CaRh2Sn (Fm-3m) / r2SCAN / nearest neighbours (Ca–Rh) 2.83 Å / nearest neighbours (Rh–Sn) 2.83 Å
Al4Nb3Ti (Pmn2_1) / r2SCAN / nearest neighbours (Al–Al) 2.56 Å / nearest neighbours (Ti–Al) 2.60 Å / nearest neighbours (Nb–Al) 2.71 Å